Computed values

LDA run on Sr₃Al₂Ge₂ [No. 71] finished: electronic DOS in a window of about ±0.2 eV centered on the Fermi energy = 0.289 states/eV per atom
MACE-MPA-0 (machine-learned potential) run on Ga₃InN₂As₂ [No. 6] finished: ΔE_f = -0.14 eV/atom
r²SCAN run on Sr2AuSn [Amm2] finished: electronic DOS in a window of about ±0.2 eV centered on the Fermi energy = 0.686 states/eV per atom, mean carrier speed at the Fermi energy = 3.391 10⁵ m/s, G_VRH = 15.80 GPa, Hill-averaged Young's modulus = 41.51 GPa, Poisson's ratio (Voigt–Reuss–Hill average) = 0.313, longitudinal sound velocity v_l (polycrystalline) = 3.058 km s⁻¹
AM05 run on MnB [No. 141] (remark: doubtful: it includes the strain energy of another functional's geometry) finished: ΔE_f = -0.54 eV/atom; vs measured: MnB (Pnma): formation enthalpy = -75.3 kJ/mol (298 K)
OFR2 run on AsS₂ [No. 166] finished: computed E_gap = 0.00 eV
PBEsol+SOC run on PuGa [I4/mmm] finished: electronic DOS in a window of about ±0.4 eV centered on the Fermi energy = 2.169 states/eV per atom, largest local magnetic moment (spin contribution) = 4.830 Bohr magnetons, largest orbital moment magnitude on any atom = 2.048 Bohr magnetons
SevenNet-0 (machine-learned potential) run on NbMoRu2Co4 [Cmmm] finished: G_VRH = 44.13 GPa, Hill-averaged Young's modulus = 124.4 GPa, Poisson's ratio (Voigt–Reuss–Hill average) = 0.409, longitudinal sound velocity v_l (polycrystalline) = 5.325 km s⁻¹, v_t (polycrystal) = 2.090 km s⁻¹, θ_D^el = 300.9 K
HSE06 run on Hf₄AuGeC₂ [No. 187] finished: computed E_gap = 0.00 eV